First-principles data

r²SCAN+rVV10 with the gap of HSE06, with independent particles run on CsRbMgCd2Te4 (Pbam) finished: film's extinction coefficient k at 248 nm = 1.67, film's refractive index n at 248 nm = 2.82
r²SCAN, with independent particles run on Hf3C (Immm) finished: film's extinction coefficient k at 248 nm = 1.79, film's refractive index n at 248 nm = 2.16
r²SCAN with the gap of HSE06, with independent particles run on bismuth gold oxide (BiAuO2) (C2/c, no. 15) finished: film's extinction coefficient k at 248 nm = 1.16, film's refractive index n at 248 nm = 2.84
r²SCAN, with independent particles run on hafnium zirconium aluminum carbide (Hf2Zr2Al3C6) (P6_3/mmc, no. 194) finished: film's extinction coefficient k at 248 nm = 1.60, film's refractive index n at 248 nm = 2.72